DFT results

NH4Al6(C3H6ON5)F20·H2O (P1)
functional: HSE06
calculated band gap Eg: 5.76 eV

NiCrO3 (P-1)
functional: r2SCAN+U
average volume per atom: 9.6 A^3/atom

Ga2GeB2O8 (#14)
functional: r2SCAN
net spin moment: 0.00 μ_B/atom

Ra3SiO (Pnma)
functional: HSE06
calculated direct gap Eg^dir: 0.79 eV